Task: estimate the DFT (r2SCAN) result for substitutional S on Ti sites at the (131) twin boundary of C54-TiSi2 (most stable site, one solute atom per 0.73 nm², with a the shortest axis and c the longest).
Answer: shortest S-Ti distance from the solute 2.36 Å, shortest S-Si distance from the solute 2.38 Å, Bader charge of the S solute -1.19 e and Voronoi volume of the S solute 14.1 Å³